DFT results

r²SCAN+rVV10 gives the band of the C-C stretch of CH bonded to two C and Ru (mixed with the bend of CH bonded to two C and Ru; the higher in wavenumber of 2 such; 2 modes per cell) at the reacting site before the step O-Ru(C5H5)* + HCOOH → O-Ru(O2CH)* + CpH (earlier: RuCp2 binds at O-H and loses Cp as CpH) on SiO₂(101) (α-cristobalite, 4.9 single silanols/nm²) (1.6 nm² cell) a mean internuclear distance r of the bonds taking part in the stretch of 1.436 Å, a Cartesian spring constant between the bonded atoms along the internuclear axis of 27.5 eV/Å² and a contribution of the assigned motion to the band of 80 %.
DFT (PBEsol) predicts that the band of the symmetric Ru-C stretch of CH3 bonded to three Ru (one mode per cell) at the reacting site before the step Me* + H* → CH4 (earlier: CH4 dissociates at a bond to H) on bare Ru(0001) surface (1.0 nm² cell) has a mean internuclear distance r of the bonds taking part in the stretch of 2.236 Å.